Calculated properties

Calculations on SnGe2Sb [Imma, orthorhombic] with r²SCAN+rVV10 yield a net spin moment of 0.0 Bohr magnetons per atom.

With DFT-r2SCAN, we obtain for MnAl3 [Pm-3m] a net spin moment of 0.0 Bohr magnetons per atom.

Calculations on CaY4ON4 [I4/m, tetragonal] with DFT-r2SCAN yield a net spin moment of 0.0 Bohr magnetons per atom.

Calculations on MgSn(AsO4)2 [C2/m, monoclinic] with DFT-r2SCAN yield a net spin moment of 0.0 Bohr magnetons per atom.